| Formula | Case | Method | Remark | (+1/0) charge transition level above the Si VBM [eV] | Depth of the (+1/0) transition level below the Si conduction band edge [eV] | Defect level (+1/0) above EV of a-SiO2 [eV] | Ec − E(+1/0), amorphous SiO2 [eV] |
|---|---|---|---|---|---|---|---|
| Si dangling bond (three O back bonds) near the SiO2/Si(001) interface (model 4) | 3.3 Å into the amorphous SiO2 from interface 1 | HSE06 | one site in one model; its depth differs with its charge; this method missed its lab check | 0.83 | 0.30 | 4.30 | 3.17 |